MnP-type IrSi (space group Pnma) by r²SCAN -> Fermi-level DOS projected onto iridium d orbitals 0.5017 per eV per Ir atom